Relaxed structures from a DFT study of a vacancy of Ca next to interstitial F in CaF2 (Fm-3m)

They can include metastable forms and reference structures, such as a clean host or a free molecule. Learned potentials proposed many of the starting structures, and made any amorphous part.

A periodic cell (Ca39F81, charge -2, net moment 1 μB), relaxed in r2SCAN:
120
Lattice="-5.4383 8.1575 8.1575 -8.1575 8.1575 -5.4383 -8.1575 -5.4383 8.1575" pbc="T T T"
F -6.641 6.64 -3.99
F -6.792 4.077 -1.352
F -4.074 4.076 -1.361
F -9.506 6.812 -1.299
F -6.803 6.807 -1.329
F -9.522 9.531 -1.281
Ca -8.158 2.727 -0.009
Ca -2.683 2.689 0.008
Ca -10.865 5.448 0
Ca -5.43 5.442 -0.018
Ca -8.169 8.164 0.009
Ca -10.897 10.898 0.026
F -6.799 6.798 1.341
F -6.818 1.359 1.361
F -4.14 1.354 1.355
F -12.154 4.085 1.351
F -9.473 4.088 1.357
F -6.784 4.079 1.358
F -4.079 4.091 1.354
F -12.232 6.784 1.363
F -9.516 6.792 1.392
F -12.236 9.468 1.373
F -9.53 9.502 1.404
F -12.314 12.12 1.446
F -1.501 1.503 1.505
Ca -8.158 -0.01 2.728
Ca -2.683 0.007 2.691
Ca -10.828 2.738 2.74
Ca -5.433 2.702 2.704
Ca -13.631 5.382 2.713
Ca -8.14 5.449 2.724
Ca -10.88 8.135 2.742
Ca -13.61 10.833 2.745
F -4.118 4.034 4.036
F -6.805 6.798 4.016
F -6.792 -1.353 4.078
F -4.074 -1.362 4.077
F -12.154 1.35 4.087
F -9.473 1.356 4.089
F -6.784 1.356 4.081
F -4.079 1.353 4.092
F -12.168 4.065 4.066
F -9.475 4.088 4.09
F -6.795 4.071 4.072
F -14.97 6.843 4.072
F -12.249 6.777 4.088
F -9.52 6.79 4.092
F -14.971 9.508 4.1
F -12.242 9.469 4.098
F -9.517 9.507 4.103
F -14.941 12.19 4.065
F -12.228 12.155 4.099
F -14.825 4.207 4.209
F -15.089 14.828 4.217
Ca -10.865 -0.002 5.449
Ca -5.431 -0.02 5.443
Ca -13.631 2.711 5.383
Ca -16.325 5.404 5.405
Ca -10.878 5.439 5.441
Ca -5.44 5.423 5.425
Ca -13.624 8.137 5.443
Ca -16.306 10.906 5.421
Ca -13.583 13.638 5.39
Ca -8.14 2.723 5.45
Ca -8.11 8.15 5.487
Ca -10.875 10.862 5.454
F -6.641 -3.991 6.642
F -6.892 6.648 6.649
F -17.629 9.566 6.746
F -9.506 -1.3 6.814
F -6.803 -1.331 6.808
F -6.8 1.34 6.8
F -12.232 1.361 6.785
F -9.516 1.39 6.794
F -6.806 4.014 6.8
F -14.97 4.071 6.844
F -12.249 4.087 6.778
F -9.52 4.091 6.792
F -17.695 6.813 6.814
F -14.987 6.808 6.81
F -12.268 6.797 6.798
F -9.568 6.807 6.808
F -14.962 9.524 6.809
F -12.27 9.513 6.799
F -9.579 9.507 6.819
F -14.949 12.245 6.793
F -17.665 12.256 6.787
Ca -10.88 2.74 8.137
Ca -13.624 5.442 8.139
Ca -19.01 10.889 8.135
Ca -8.169 0.007 8.166
Ca -8.111 5.486 8.152
Ca -16.359 8.178 8.179
Ca -10.897 8.156 8.158
F -19.253 8.377 8.379
F -9.522 -1.283 9.532
F -12.236 1.371 9.469
F -9.53 1.403 9.504
F -14.971 4.098 9.509
F -12.242 4.097 9.471
F -9.517 4.101 9.508
F -14.962 6.807 9.525
F -12.27 6.798 9.515
F -9.579 6.817 9.508
F -20.377 9.51 9.511
F -14.918 9.517 9.518
F -17.629 6.745 9.567
F -17.558 9.597 9.598
Ca -13.61 2.744 10.835
Ca -10.897 0.024 10.9
Ca -16.306 5.419 10.907
Ca -10.876 5.453 10.863
Ca -19.011 8.134 10.89
F -12.314 1.444 12.121
F -14.94 4.064 12.191
F -12.228 4.098 12.156
F -14.949 6.791 12.246
F -17.666 6.786 12.258
Ca -13.583 5.388 13.639
F -15.088 4.215 14.829
